Formula, Symmetry, System, Functional, Remark, Surface energy σ [J m⁻²]
tetragonal Zn₂NiO₄(001) surface, No. 91, spin-restricted, r2SCAN+U, may be polar, 1.44
trigonal calcium metaniobate (CaNb₂O₆), No. 147, (0001) surface plane, DFT-r2SCAN, -, 0.79
CoBe2, P-62m, (11-21) surface, DFT-r2SCAN, perhaps lowered by a distortion, 2.20
tetragonal Al₄GeAs₂Se(100) surface, No. 82, -, DFT-r2SCAN, -, 1.10